Simulation summary

formula; symmetry; case; theory; remark; result
α-quartz SiO2; -; (C_Si + Sn_Si) complex, charge +1, C1 symmetry, local vibrational mode: the 2nd highest of 2; RPBE at r2SCAN's lattice; its lab check passed, but had no case like this; harmonic vibrational frequency 1422 cm^-1
diamond cubic Si; Fd-3m; O on Si's site, charge +1, C2v symmetry, local vibrational mode: the highest of 2, an asymmetric Si-O-Si stretch; PBEsol at r2SCAN's lattice; -; harmonic frequency calculated in the 64-atom host supercell with one k-point 746 cm^-1
monoclinic HfO2; -; (S_O + H_i) complex, charge -1, at a 3-fold site of O, C1 symmetry, local vibrational mode: the 2nd highest of 3; PBEsol at r2SCAN's lattice; -; harmonic vibrational frequency 1175 cm^-1
gaseous La(SH)⁻; -; doublet, anion of: (sulfanyl)lanthanum; ωB97X-D3(BJ); -; "harmonic frequency 1 of 3 (lowest to highest) 270 cm^-1; harmonic frequency 2 of 3 (lowest to highest) 379 cm^-1; harmonic frequency 3 of 3 (lowest to highest) 2660 cm^-1"
H-terminated Ge(100)-(2×1) (one H per dimer atom); -; loss peak (mostly the Ge-H stretch of GeH bonded to three Ge) in the infrared difference spectrum (after less before, reacting groups only, field normal to the surface, 20 cm-1 line width) of the step Ge-H* + SiMe3(NMe2) → Ge-NMe2* + SiHMe3, lateral cell size 1.3 nm²; r2SCAN+rVV10; the product may have lower forms; harmonic frequency 2057 cm^-1
clean Ru(0001) surface; -; "band of the Mo-Cl stretch of Cl bonded to Mo and Ru (mixed with the Ru-Cl stretch of Cl bonded to Mo and Ru; one mode per cell) at the reacting site after the step MoO2Cl2 → MoOCl2* + O*, lateral cell size 1.0 nm²"; rev-vdW-DF2; "such values missed their lab check in r2SCAN+rVV10; the product may have lower forms"; harmonic frequency 307 cm^-1
HfZrO4; Pc; point defect O_i, polar orthorhombic phase, Hf and Zr in alternate (001) planes, charge 0, at a 3-fold site of O, C1 symmetry, local vibrational mode: the only one, mainly a stretch of O-O; HSE06 at r2SCAN's lattice; "its lab check passed, but had no case like this; the structure may be metastable in r2SCAN"; harmonic vibrational frequency 1051 cm^-1
cassiterite (SnO2); -; (V_O + H_i) complex, charge +1, C2v symmetry, local vibrational mode: the 3rd highest of 3; r²SCAN; "the H fills the vacancy; may lie within the host's longitudinal optical band"; harmonic vibrational frequency 796 cm^-1
4H-SiC(0001) slab with one OH adsorbed on every first-layer Si atom; -; gain peak (mostly the umbrella of CH3 bonded to Si) in the infrared difference spectrum (after less before, reacting groups only, field normal to the surface, 20 cm-1 line width) of the step O-H* + SiMe3(NMe2) → O-SiMe3* + HNMe2, lateral cell size 1.0 nm²; r2SCAN+rVV10; "an idealized termination; the product may have lower forms"; harmonic frequency 1276 cm^-1
gaseous AsFBr; -; name: bromofluoroarsenic; ωB97X-D3(BJ); -; "harmonic frequency 1 of 3 (lowest to highest) 193 cm^-1; harmonic frequency 2 of 3 (lowest to highest) 328 cm^-1; harmonic frequency 3 of 3 (lowest to highest) 693 cm^-1"
hydroxylated bixbyite In2O3(111), with 3.4 bridging OH per nm²; -; "band of the bend of OH bonded to Hf and In (the lower in wavenumber of 2 such; one mode per cell) at the reacting site after the step O-H* + HfCl4 → O-HfCl3* + HCl, 1.8 nm² cell"; rev-vdW-DF2; "such values missed their lab check in r2SCAN+rVV10; noisy force constants; the product may have lower forms"; harmonic frequency 497 cm^-1
β-Si3N4; -; (Ge_Si + H_i) complex, charge +1, C1 symmetry, local vibrational mode: the highest of 4, mainly a stretch of N-H; RPBE at r2SCAN's lattice; rough, as the stretch pulls hard on its neighbours; harmonic vibrational frequency 2405 cm^-1
one-third dissociated H2S monolayer on zinc-blende ZnS(110) (one molecule per surface Zn, fragments SH and H); -; "band of the S-H stretch of SH2 bonded to Zn (the 2nd highest in wavenumber of 6 such; 3 modes per cell), lateral cell size 1.2 nm²"; r2SCAN+rVV10; -; "intensity-weighted band center in the harmonic approximation 2431 cm^-1; anharmonic frequency (Morse estimate) 2284 cm^-1; vibrational wavenumber in the harmonic approximation with hydrogen exchanged for deuterium 1746 cm^-1"
wurtzite GaN; P63mc; Fe on Ga's site next to interstitial H, charge +1, C3v symmetry, local vibrational mode: the 2nd highest of 3, a bend or wag of H across its bond to N, 2-fold degenerate; RPBE at r2SCAN's lattice; -; harmonic vibrational frequency 788 cm^-1
bare AlN(10-10); -; "band of the antisymmetric deformation of CH3 bonded to Al and Si (mixed with the antisymmetric deformation of CH3 bonded to Si; 2 modes per cell) at the reacting site after the step SiMe3(NMe2) → SiMe3* + NMe2*, lateral cell size 0.9 nm²"; r2SCAN+rVV10; the product may have lower forms; "intensity-weighted band center in the harmonic approximation 1458 cm^-1; vibrational wavenumber in the harmonic approximation with hydrogen exchanged for deuterium 1058 cm^-1"
a-Al2O3 with 7.2 surface OH sites per nm²; -; "band of the bend of OH bonded to Al (the lower in wavenumber of 2 such; one mode per cell), lateral cell size 1.1 nm²"; rev-vdW-DF2; "such values missed their lab check in r2SCAN+rVV10; one small patch, and a learned potential made the glass; less sure, as it couples to atoms that were held"; harmonic frequency 643 cm^-1